DFT results

compound, symmetry, functional, remark, energy relative to the 2H phase [meV per atom]
MoTe2, P63mc, HSE06, doubtful: it includes the strain energy of another functional's geometry, 5.53